Within PBE, an alpha-iron(001) slab (7.1 Å film) is found to have an average nearest-neighbor distance ⟨dNN⟩ of 2.453 Å, a geometric slab thickness excluding atomic radii of 5.716 Å and a closest atom–atom distance of 2.445 Å. Within PBEsol, an indium(110) slab (I4/mmm, #139) (13.5 Å film) is found to have an average nearest-neighbor distance ⟨dNN⟩ of 3.227 Å, a geometric slab thickness excluding atomic radii of 10.86 Å and a closest atom–atom distance of 3.226 Å. A 2D form of VSnS4 (P2/m, #10) (2 layers) was studied in PBE+D3(BJ), where its average nearest-neighbor distance ⟨dNN⟩ equals 2.392 Å, its out-of-plane distance between the outermost atoms equals 8.420 Å and its average interlayer distance d equals 5.507 Å. an orthorhombic zinc germanium nitride(100) slab (5.4 Å film) was studied in LDA, where its average nearest-neighbor distance ⟨dNN⟩ equals 1.795 Å, its geometric slab thickness excluding atomic radii equals 3.800 Å and its closest atom–atom distance equals 1.764 Å. Within PBE, the (111) surface of NiTi2 (Fm-3m) (10.1 Å film) is found to have an average nearest-neighbor distance ⟨dNN⟩ of 2.516 Å, a geometric slab thickness excluding atomic radii of 8.320 Å and a closest atom–atom distance of 2.507 Å. an ordered PbS0.5Se0.5(11-20) slab (R-3m, #166) (4.3 Å film) was studied in PBE, where its average nearest-neighbor distance ⟨dNN⟩ equals 2.762 Å, its geometric slab thickness excluding atomic radii equals 1.947 Å and its closest atom–atom distance equals 2.730 Å. A (100) slab of LaZnSbO (about 8 Å thick (on the ordered crystal's own axes), with Bi for the outermost Sb) was studied in PBEsol, where its average nearest-neighbor distance ⟨dNN⟩ equals 2.457 Å, its out-of-plane distance between the outermost atoms equals 7.079 Å and its minimum distance d_min from a substitution site to any atom in the rest of the slab equals 2.632 Å. a SnGe2O6(001) slab (C2/c, #15) (5.3 Å film) was studied in PBEsol, where its average nearest-neighbor distance ⟨dNN⟩ equals 1.799 Å, its geometric slab thickness excluding atomic radii equals 4.825 Å and its closest atom–atom distance equals 1.718 Å. The (110) surface of CsCl-type CoSi (Pm-3m) (9.7 Å film) was studied in PBEsol, where its average nearest-neighbor distance ⟨dNN⟩ equals 2.332 Å, its geometric slab thickness excluding atomic radii equals 8.004 Å and its closest atom–atom distance equals 2.274 Å. The (11-20) surface of Hg5SSe2Te2 (R3m) (4.5 Å film) was studied in PBE, where its average nearest-neighbor distance ⟨dNN⟩ equals 2.630 Å, its geometric slab thickness excluding atomic radii equals 3.055 Å and its closest atom–atom distance equals 2.500 Å. a ZrSiC2(11-20) slab (P3m1, #156) (8.3 Å film) was studied in PBEsol, where its average nearest-neighbor distance ⟨dNN⟩ equals 1.965 Å, its geometric slab thickness excluding atomic radii equals 6.634 Å and its closest atom–atom distance equals 1.772 Å. Within LDA, an ordered Ga0.6Al0.4P(010) slab (Cm, #8) (7.7 Å film) is found to have an average nearest-neighbor distance ⟨dNN⟩ of 2.314 Å, a geometric slab thickness excluding atomic radii of 6.195 Å and a closest atom–atom distance of 2.299 Å.